PtVSSe$_{3}$ (Pm, No. 6), two-dimensional (2D) nanosheet, layer count 2 by LDA → density of states within about 0.2 eV of the Fermi level 0.500 states/eV per atom, spin polarisation near the Fermi level 49.45 %, largest spin moment on one atom 0.848 μB